## formation of RuH(GeH<sub>3</sub>)(CO)<sub>4</sub> from Ru(CO)<sub>4</sub> and GeH<sub>4</sub> by gas-phase oxidative addition
ωB97X-D3(BJ) results
Ru Hirshfeld charge (product): 0.17 e